Computed values

Compound; Symmetry; Functional; Remark; Result
Zr2Fe2Co2GaAl; P-4m2; r²SCAN; With all its spins parallel, the crystal lies 48 meV per spin above this order in r2SCAN, which is far less than in the model. So its spins don't follow the model, and none of these values can be relied on; "mean spins with what they induce (Fe) 1.88 μB; mean spins with what they induce (Co) 0.79 μB"
BaLaFeTiO6; F-43m; r²SCAN+U; -; mean spins with what they induce (Fe) 5 μB
CaLaCr2O6; Pmn2_1; r²SCAN; -; mean spins with what they induce (Cr) 2.43 μB
PdCrS2; P6_3/mmc; r²SCAN; -; mean spins with what they induce (Cr) 1.92 μB
CsCuScS3; Cmcm; r²SCAN; -; mean spins with what they induce (Cu) 0.77 μB
BaAgPb2F8; P-1; r²SCAN; -; mean spins with what they induce (Ag) 1 μB
Ba3ScTi2O8; P-3m1; r²SCAN; -; "mean spins with what they induce (Sc) 0.31 μB; mean spins with what they induce (Ti) 0.32 μB"
C12H14CoF2N2O8; C2/m; r²SCAN+rVV10; -; mean spins with what they induce (Co) 3 μB
Mg3MnCl8; R-3m; r²SCAN+U+rVV10; -; mean spins with what they induce (Mn) 5 μB
ScNi4Pt; F-43m; r²SCAN; -; mean spins with what they induce (Ni) 0.46 μB
C20H10CoN12; P-1; r²SCAN+rVV10; -; mean spins with what they induce (Co) 3 μB
Ba4NiOs2O12; R-3m; r²SCAN; -; "mean spins with what they induce (Ni) 2.01 μB; mean spins with what they induce (Os) 0.98 μB"